First-principles data

- SnGeTe3(010) slab (space group Ima2, No. 46), 18.9 Å thick layer: PBEsol (remark: doubtful) work function 4.44 eV